{"compound": "Mg3Se2Te", "space_group": "Cc, No. 9", "method": "r2SCAN+rVV10", "theoretical band-gap energy [eV]": 2.89}
{"compound": "ZrNiB4", "space_group": "Cmmm, No. 65", "method": "r2SCAN", "theoretical band-gap energy [eV]": 0.00}
{"compound": "Sc4Ru3Co (100)", "space_group": "I4/mmm, No. 139", "system": "slab thickness = 6.7 Å", "method": "HSE03", "theoretical band-gap energy [eV]": 0.00}
{"compound": "PtNi2Cu3", "space_group": "Cm", "system": "(010) surface, 3.9 Å film", "method": "HSE03", "theoretical band-gap energy [eV]": 0.00}
{"compound": "TaPd2 (001)", "space_group": "I4/mmm, No. 139", "system": "slab thickness = 12.5 Å", "method": "HSEsol", "theoretical band-gap energy [eV]": 0.00}
{"compound": "PbCdSnS3", "space_group": "P3m1", "system": "(11-20) surface, 8.1 Å film", "method": "PBEsol", "theoretical band-gap energy [eV]": 1.17}
{"compound": "Cu2O (red copper oxide)", "space_group": "P4_32_12, No. 96", "system": "(100) slab, slab thickness = 3.7 Å", "observed": "bulk Cu2O (phase not stated): band gap 2.1 eV (direct, formed by oxidation in air at 1000-1030 C)", "method": "r2SCAN", "remark": "doubtful: a label or description may not fit the structure that was computed", "theoretical band-gap energy [eV]": 0.35}
{"compound": "B4As3P", "space_group": "P-43m, No. 215", "method": "PBEsol", "theoretical band-gap energy [eV]": 1.07}
{"compound": "Cu7GaAl4 (001)", "space_group": "P-1, No. 2", "system": "slab thickness = 19.0 Å", "method": "PBEsol", "theoretical band-gap energy [eV]": 0.00}
{"compound": "Nb2Mo3Si10", "space_group": "Fmmm, No. 69", "method": "HSE06", "theoretical band-gap energy [eV]": 0.00}
{"compound": "CaCu2Al2", "space_group": "I4/mmm", "system": "(100) surface, 4.1 Å film", "method": "HSE06", "theoretical band-gap energy [eV]": 0.00}
{"compound": "ordered Cd0.75Hg0.25S (010)", "space_group": "Pmn2_1, No. 31", "system": "slab thickness = 14.3 Å", "method": "HSE06", "theoretical band-gap energy [eV]": 2.01}
{"compound": "RhPt2Pd8 (110)", "space_group": "C2/m, No. 12", "system": "slab thickness = 11.2 Å", "method": "HSE06", "theoretical band-gap energy [eV]": 0.00}
{"compound": "Ni3PtPd3Al", "space_group": "C2/c, No. 15", "method": "PBEsol", "theoretical band-gap energy [eV]": 0.00}
{"compound": "CaYPt4In2 (11-20)", "space_group": "P-6m2, No. 187", "system": "slab thickness = 6.8 Å", "method": "r2SCAN", "theoretical band-gap energy [eV]": 0.00}
{"compound": "InGa2As2Sb", "space_group": "Imm2", "system": "(100) surface, 4.2 Å film", "method": "PBEsol+D3(BJ)", "theoretical band-gap energy [eV]": 1.24}
{"compound": "SrAu2Cu", "space_group": "R-3m", "method": "HISS", "theoretical band-gap energy [eV]": 0.00}
{"compound": "RbAgI2 (100)", "space_group": "I-4m2, No. 119", "system": "slab thickness = 9.0 Å", "method": "HSE06", "theoretical band-gap energy [eV]": 3.45}
{"compound": "AmCl3 (americium trichloride)", "space_group": "P6_3/m, No. 176", "system": "(0001) slab, slab thickness = 4.1 Å", "method": "HSE03", "remark": "doubtful", "theoretical band-gap energy [eV]": 2.36}
{"compound": "Fe3As", "space_group": "P6_3/mmc, No. 194", "method": "BEEF-vdW", "theoretical band-gap energy [eV]": 0.00}
{"compound": "Mn2Fe", "space_group": "C2/m", "system": "(100) surface, 17.3 Å film", "method": "HSE06", "theoretical band-gap energy [eV]": 0.00}
{"compound": "FeIr2Pd", "space_group": "R-3m, No. 166", "method": "HSE06", "theoretical band-gap energy [eV]": 0.00}
{"compound": "Ti2ZnGe3 (110)", "space_group": "Amm2, No. 38", "system": "slab thickness = 7.7 Å", "method": "HSE06", "theoretical band-gap energy [eV]": 0.00}
{"compound": "Ba4SbBr5 (010)", "space_group": "C2/m, No. 12", "system": "slab thickness = 4.9 Å", "method": "r2SCAN", "theoretical band-gap energy [eV]": 1.61}
{"compound": "Ca3Al2O6 (C3A)", "space_group": "I4/mmm, No. 139", "method": "HISS", "theoretical band-gap energy [eV]": 5.14}
{"compound": "VRuGa (100)", "space_group": "I4mm, No. 107", "system": "slab thickness = 10.5 Å", "method": "HSE06", "theoretical band-gap energy [eV]": 0.00}
{"compound": "Bi2Te3SeCl8", "space_group": "P1", "method": "HSE06+D3", "theoretical band-gap energy [eV]": 1.78}
{"compound": "RbHgBiBr6 (11-20)", "space_group": "P312, No. 149", "system": "slab thickness = 3.7 Å", "method": "HSE06", "theoretical band-gap energy [eV]": 3.71}
{"compound": "Nb2PdAl3 (10-10)", "space_group": "P6_3/mmc, No. 194", "system": "slab thickness = 4.5 Å", "method": "mTASK", "theoretical band-gap energy [eV]": 0.00}
{"compound": "Ta5W4Pd (101)", "space_group": "P4/mmm, No. 123", "system": "slab thickness = 12.7 Å", "method": "HSE06", "theoretical band-gap energy [eV]": 0.00}
{"compound": "Ca2Sc3Se6", "space_group": "C2/m, No. 12", "method": "r2SCAN+D3(BJ)-ATM", "theoretical band-gap energy [eV]": 0.00}
{"compound": "La2Pd6B (0001)", "space_group": "R-3m, No. 166", "system": "slab thickness = 15.4 Å", "method": "HSEsol", "theoretical band-gap energy [eV]": 0.00}